Computed values

formula	symmetry	case	functional	result
MnNi	Pmma	lattice parameters set to MnPt values	PBEsol+DMFT	max. long-lived d moment (PM state) 3.851 Bohr magnetons; largest equal-time local magnetic moment of any d shell 3.947 Bohr magnetons
TiRu	Cmmm	-	PBEsol+DMFT	max. long-lived d moment (PM state) 0.064 Bohr magnetons; largest equal-time local magnetic moment of any d shell 1.596 Bohr magnetons; quasiparticle mass renormalization 1.156
Zr<sub>2</sub>RuVN<sub>4</sub>	P3m1	-	PBEsol+DMFT	max. long-lived d moment (PM state) 0.204 Bohr magnetons; largest equal-time local magnetic moment of any d shell 1.700 Bohr magnetons; quasiparticle mass renormalization 1.159
Hf4RuAlC2	P-6m2	-	PBEsol+DMFT	max. long-lived d moment (PM state) 0.154 Bohr magnetons; largest equal-time local magnetic moment of any d shell 1.491 Bohr magnetons; quasiparticle mass renormalization 1.090
L10 manganese aluminum	-	-1% uniaxial deformation along [100]	PBEsol+DMFT	max. long-lived d moment (PM state) 2.522 Bohr magnetons; largest equal-time local magnetic moment of any d shell 2.938 Bohr magnetons
PtPd<sub>2</sub>Cd	P4/mmm	lattice parameters set to PtPd<sub>2</sub>In values	PBEsol+DMFT	max. long-lived d moment (PM state) 0.045 Bohr magnetons; largest equal-time local magnetic moment of any d shell 0.631 Bohr magnetons; quasiparticle mass renormalization 1.041
D03 Fe<sub>3</sub>Ge	-	-	PBEsol+DMFT	max. long-lived d moment (PM state) 2.402 Bohr magnetons; largest equal-time local magnetic moment of any d shell 2.646 Bohr magnetons
Zr2PtPdGa2	P-6m2	-	PBEsol+DMFT	max. long-lived d moment (PM state) 0.024 Bohr magnetons; largest equal-time local magnetic moment of any d shell 0.797 Bohr magnetons; quasiparticle mass renormalization 1.003
RhAl<sub>3</sub>S<sub>6</sub>	R-3	+1.6% uniaxial deformation along [0001]	PBEsol+DMFT	max. long-lived d moment (PM state) 0.022 Bohr magnetons; largest equal-time local magnetic moment of any d shell 1.154 Bohr magnetons
alpha-Ti	P63/mmc	-2.4% uniaxial strain along [1-100], other dimensions held	PBEsol+DMFT	max. long-lived d moment (PM state) 0.136 Bohr magnetons; largest equal-time local magnetic moment of any d shell 1.676 Bohr magnetons; quasiparticle mass renormalization 1.200
W3Mo5	P4/mmm	-	PBEsol+DMFT	max. long-lived d moment (PM state) 0.052 Bohr magnetons; largest equal-time local magnetic moment of any d shell 1.732 Bohr magnetons; quasiparticle mass renormalization 1.062
TiF2	R3m	-	PBEsol+DMFT	max. long-lived d moment (PM state) 0.018 Bohr magnetons; largest equal-time local magnetic moment of any d shell 1.418 Bohr magnetons
Ta2WMo	Fm-3m	-	PBEsol+DMFT	max. long-lived d moment (PM state) 0.066 Bohr magnetons; largest equal-time local magnetic moment of any d shell 1.729 Bohr magnetons; quasiparticle mass renormalization 1.031
Rh<sub>2</sub>Pd<sub>3</sub>	I4/mmm	-	PBEsol+DMFT	max. long-lived d moment (PM state) 0.292 Bohr magnetons; largest equal-time local magnetic moment of any d shell 1.322 Bohr magnetons; quasiparticle mass renormalization 1.302
Rh3AsP	I212121	+2.4% biaxial strain in the (100) plane	PBEsol+DMFT	max. long-lived d moment (PM state) 0.059 Bohr magnetons; largest equal-time local magnetic moment of any d shell 1.188 Bohr magnetons; quasiparticle mass renormalization 1.109
RuAsO4	I41md	-	PBEsol+DMFT	max. long-lived d moment (PM state) 0.803 Bohr magnetons; largest equal-time local magnetic moment of any d shell 1.468 Bohr magnetons